cyclo[C(CH₂)CHCHCHCH] ring on Al-terminated D0₂₃-structured ZrAl₃(110)
functional: rev-vdW-DF2
remark: this method missed its lab check on binding energies
harmonic Gibbs free energy of adsorption at 10 Pa and 200 °C: -0.70 eV
harmonic Gibbs free energy of adsorption at 10 Pa and 300 °C: -0.44 eV
harmonic Gibbs free energy of adsorption at 10 Pa and 400 °C: -0.18 eV